- monoclinic Zr3Sn2Se8 (#12): r²SCAN+rVV10 per-atom electron population of the occupied Zr(4d) states 2.7, per-atom electron population of the occupied Sn(5s) states 1.9, DOS-weighted average of E − E_VBM over occupied Sn 5s states -5.77 eV, per-atom electron population of the occupied Sn(5p) states 1.6, per-atom electron population of the occupied Se(4p) states 4.6, DOS-weighted average of E − E_VBM over occupied Se 4p states -2.74 eV